Simulation summary

When the reaction Ca-O + H2 → Ca-H + H-O of one molecule with one Ca-O bond in amorphous CaMgSi2O6 (at one 2.31 Å bond picked for a low transition state, with the attacked Ca bonded to 6 O, and the leaving O to 1 Si and 2 Ca at angles of 108° and 132° to the bond, at the transition state) is calculated with r2SCAN+rVV10 (remark: a learned potential made the glass; other bonds change too; the attacked bond doesn't fully break), the Bader charge of the attacked Ca is 1.64 e, the Bader charge of the leaving O is -1.53 e, the Bader charge of the molecule's attacking H is -0.73 e and the Bader charge of the transferred H is 0.67 e.